{"formula": "reaction Ru(cod)(CO)3* → Ru(cod)(CO)2* + CO* on Ru(0001) precovered with 7.5 O per nm²", "case": "1.59 nm² cell, cod: 1,5-cyclooctadiene", "xc": "harmonic transition-state theory on RPBE//rev-vdW-DF2", "remark": "the barrier may be far too high, as the path may not begin at the reactant's lowest pose; may be too fast, as any rise to the separated fragments isn't counted", "log10 of the reaction probability per collision from the gas (300 °C, if the layer doesn't block it)": -10.2}